Simulation summary

r2SCAN predicts that LaYS3 [#62] (at a temperature of 600 K) has a heat-carrier mean free path (median) of 9.3 nm, a median group velocity of heat-carrying phonons of 2.7 km s⁻¹ and a median relaxation time of heat-carrying phonons of 3.3 ps.